{"compound": "aqueous [Cu(NO3)(OH)(H2O)3]", "system": "square pyramidal, doublet, ligand bound by 1 O; ligand, in any protonation state: nitrate", "method": "B3LYP-D4/C-PCM with 12 explicit outer waters", "average distance from copper to the oxygen donor atoms of the ligand [Å]": 2.039, "average Cu–OH bond length [Å]": 1.926, "mean Cu–O(H2O) bond length [Å]": 2.145, "nHB donated to outer-shell waters": 7, "number of HOH···solute hydrogen bonds from the outer waters": 6}